Computed values

Al$_5$As$_2$N$_3$ in C2 was studied in SevenNet-0 (machine-learned potential), where its modulus of rigidity (Hill average) equals 44.41 GPa, its Young's modulus E in the Hill approximation equals 117.6 GPa, its Hill-averaged Poisson ratio equals 0.324, its calculated Vickers hardness (empirical relation) equals 6.706 GPa, its polycrystalline longitudinal sound velocity equals 6.758 km s⁻¹ and its v$_t$ (polycrystal) equals 3.448 km s⁻¹.